Simulation summary

With DFT (r2SCAN), we obtain for ScMg2Pd9 (P4/mmm) an optical reflectivity R at 450 nm of 63 %, an optical reflectivity R at 550 nm of 60 %, an optical reflectivity R at 633 nm of 51 % and an optical reflectivity R at 650 nm of 50 %.